Calculated properties

Task: estimate the r²SCAN result for LuHf2Ta4N8 (space group P2/m).
Answer: bulk modulus 246 GPa